Simulation summary

At the r2SCAN+SOC level, electron transport in α'-distrontium silicate (Pnma) shows a S (600 K, doping 1e+18 cm⁻³) of -480 μV K⁻¹, a S (600 K, doping 1e+19 cm⁻³) of -285 μV K⁻¹ and a S (600 K, doping 1e+20 cm⁻³) of -115 μV K⁻¹.